Calculated properties

| compound | theory | heat of formation [eV/atom] |
|---|---|---|
| CuAu-ordered GaInP2 | PBEsol | -0.3 |